DFT results

At the DFT (r2SCAN) level, CaCuIn5 (P4/mmm) shows a ρ of 6.808 g/cc, a mean nearest-neighbour distance of 2.917 angstrom, a unit-cell parameter a of 4.670 angstrom, a c-axis length of 7.579 angstrom and an avg. NN distance at the Cu site (8 neighbors) of 2.777 angstrom.
At the DFT (r2SCAN) level, B12AsP (R3m) shows a ρ of 3.113 g/cc, a mean nearest-neighbour distance of 1.775 angstrom, a unit-cell parameter a of 6.057 angstrom, a c-axis length of 11.87 angstrom, a mean P–neighbor distance (3 nearest neighbors) of 1.929 angstrom and a mean As–neighbor distance (3 nearest neighbors) of 1.980 angstrom.
At the DFT (r2SCAN) level, AlYSn2 (I4/mmm) shows a ρ of 6.219 g/cc, a mean nearest-neighbour distance of 3.135 angstrom, a unit-cell parameter a of 4.434 angstrom, a c-axis length of 9.597 angstrom and an avg. NN distance at the Al site (12 neighbors) of 3.223 angstrom.
According to DFT (r2SCAN), Ga3AlNSb2As (Pm) has a ρ of 5.423 g/cc, a mean nearest-neighbour distance of 2.263 angstrom, a unit-cell parameter a of 6.467 angstrom, a unit-cell edge length b of 3.900 angstrom, a c-axis length of 6.904 angstrom and a ∠(a, c) of the conventional cell of 90.75 degrees.
According to DFT-PBEsol, MgSn5 (P-62m) has a ρ of 6.752 g/cc, a mean nearest-neighbour distance of 3.248 angstrom, a unit-cell parameter a of 5.686 angstrom, a c-axis length of 5.427 angstrom and an avg. NN distance at the Sn site (12 neighbors) of 3.299 angstrom.
At the DFT (r2SCAN) level, Cs2PbGeBr6 (R-3) (at 3 GPa) shows a ρ of 5.024 g/cc, a mean nearest-neighbour distance of 2.892 angstrom and an avg. NN distance at the Cs site (6 neighbors) of 3.723 angstrom.
At the DFT (r2SCAN) level, HfNbN2 (Pmm2) shows a ρ of 10.94 g/cc, a mean nearest-neighbour distance of 2.250 angstrom, a unit-cell parameter a of 2.882 angstrom, a unit-cell edge length b of 3.020 angstrom, a c-axis length of 5.224 angstrom and an avg. NN distance at the Hf site (6 neighbors) of 2.267 angstrom.
According to DFT (r2SCAN), Rb2TeBr3Cl3 (Cm) has a ρ of 3.571 g/cc, a mean nearest-neighbour distance of 2.822 angstrom, a unit-cell parameter a of 10.60 angstrom, a unit-cell edge length b of 10.59 angstrom, a c-axis length of 7.518 angstrom and a ∠(a, c) of the conventional cell of 134.7 degrees.
According to DFT (r2SCAN), NbV2Al (I4/mmm) has a ρ of 6.104 g/cc, a mean nearest-neighbour distance of 2.663 angstrom, a unit-cell parameter a of 4.488 angstrom, a c-axis length of 11.98 angstrom, a mean V–neighbor distance (8 nearest neighbors) of 2.667 angstrom and a mean Nb–neighbor distance (8 nearest neighbors) of 2.699 angstrom.
At the DFT (r2SCAN) level, Mg2TeS (Pm) shows a ρ of 3.120 g/cc, a mean nearest-neighbour distance of 2.548 angstrom, a unit-cell parameter a of 7.411 angstrom, a unit-cell edge length b of 4.308 angstrom, a c-axis length of 10.70 angstrom and a ∠(a, c) of the conventional cell of 103.3 degrees.
At the DFT (r2SCAN) level, MgZnGe (F-43m) shows a ρ of 4.854 g/cc, a mean nearest-neighbour distance of 2.622 angstrom, a unit-cell parameter a of 6.056 angstrom and an avg. NN distance at the Ge site (4 neighbors) of 2.622 angstrom.
According to DFT (r2SCAN), Cs2KCu3As2 (R-3m) has a ρ of 4.541 g/cc, a mean nearest-neighbour distance of 2.842 angstrom, a unit-cell parameter a of 6.268 angstrom, a c-axis length of 20.81 angstrom, a mean K–neighbor distance (14 nearest neighbors) of 3.961 angstrom and a mean Cs–neighbor distance (14 nearest neighbors) of 3.719 angstrom.